Calculated properties

Calculations on Ga3Al3P2As4 (space group Pm) with optB88-vdW (remark: doubtful: it includes the strain energy of another functional's geometry) yield an E_f of -0.5 eV per atom.

Calculations on the neutral hydrogen interstitial in tetragonal InZr2Mg (space group I4/mmm, tetragonal) (32-atom supercell) with DFT (PBEsol) yield a DOS within ~0.4 eV of EF of 0.831 states/eV per atom.

Calculations on arsenic on the copper site in chalcopyrite AlCuS2 (space group I-42d, tetragonal) (substituted fraction x = 1/10) with r²SCAN+D3(BJ)-ATM yield a substitution energy E_sub of 3.2 eV.

Calculations on orthorhombic Sn2In3Ca3 (space group Cmcm, orthorhombic) with r2SCAN meta-GGA yield an E_f of -0.5 eV per atom.

Calculations on an orthorhombic Sr3SiO(0 0 1) slab (space group Pnma, orthorhombic) (3.5 Å thick) with SevenNet-0 (machine-learned potential) (remark: doubtful) yield a surface energy per unit area of 0.5 J m-2.

With PET-OMat-S (machine-learned potential), we obtain for a neutral C interstitial in Ti2AlSn (space group P4/mmm) (32-atom cell, from the pure elements) a formation energy of -0.5 eV.

With r²SCAN+rVV10, we obtain for the neutral tellurium vacancy (6-fold site) in triclinic GeBiTe3 (space group P-1, triclinic) (30-atom supercell) a DOS within ~0.4 eV of EF of 0.405 states/eV per atom.

Calculations on cubic Al4Co8Sc3Zr (space group Pm-3m, cubic) with HSE06 hybrid DFT (remark: doubtful) yield a spin polarization ratio near the Fermi energy of -28.87 %.